Simulation summary

HSE06 hybrid DFT gives Zn$_\text{i}$ in wurtzite zinc sulphide (remark: further charges may be stable) a PL FWHM (300 K, hole capture, initial charge +1) of 0.44 eV.
r2SCAN meta-GGA gives neutral v$_\text{W}$ in rhombohedral lanthanum tungsten oxide (La$_6$WO$_{12}$) (space group R$\bar{3}$) (W-rich) an unrelaxed defect formation energy of 19.67 eV and a total moment difference (final − initial) of 2 μ_B.
HSE06 hybrid DFT predicts that Ce$_\text{Hf}$ in triclinic ordered Hf$_{0.5}$Ti$_{0.5}$O$_2$ (space group P$\bar{1}$) has an ε(0/2+) − E$_v$ of 0.64 eV, an E$_c$ − ε(0/2+) of 4.31 eV, an ε(1−/0) − E$_v$ of 3.28 eV and an E$_c$ − ε(1−/0) of 1.67 eV.
r2SCAN meta-GGA gives the (111) surface of antiferroelectric NaCN (space group Pmmn) (ending in C over Na) an E$_{surf}$ of 0.23 J/m^2.
r²SCAN with HSE06 band edges predicts that Bi$_\text{S}$ in rhombohedral silver bismuth sulfide (space group R$\bar{3}$m) (remark: further charges may be stable) has an ε(1−/3+) − E$_v$ of 0.34 eV and an E$_c$ − ε(1−/3+) of 0.77 eV.
r²SCAN with HSE06 band edges predicts that v$_\text{O}$ in beta-magnesium molybdate (space group C2/m) (site 8j at 0.14 0.36 0.61) has a PL FWHM (300 K, hole capture, initial charge +1) of 0.71 eV.
r2SCAN meta-GGA predicts that rhombohedral Ti$_4$C$_3$N (space group R$\bar{3}$m) has a Ti–C nearest-neighbor distance of 2.12 Å and a Ti–N nearest-neighbor distance of 2.17 Å.
r²SCAN+rVV10 with HSE06 band edges predicts that Cl on O's site in TaOI2 (space group C2/m) has a PL FWHM (300 K, hole capture, initial charge 0) of 0.28 eV.